Within PET-OMat-S (machine-learned potential), HfSiSe (P4/nmm) (+2% isotropic strain within the (001) plane) is found to have a lowest Γ-point phonon frequency excluding acoustic modes (imaginary reported as negative) of 88.97 cm^-1.

An ultrathin sheet of HfSnTe4 was studied in PBEsol, where its lowest Γ-point phonon frequency excluding acoustic modes (imaginary reported as negative) equals 10.84 cm^-1.

Within PBE, ZnSiN2 (R3m) (-2% isotropic strain within the (0001) plane) is found to have a lowest Γ-point phonon frequency excluding acoustic modes (imaginary reported as negative) of 161.3 cm^-1.

InGa4AlN6 (Cm) was studied in SevenNet-l3i5 (machine-learned potential), where its lowest Γ-point phonon frequency excluding acoustic modes (imaginary reported as negative) equals 129.7 cm^-1.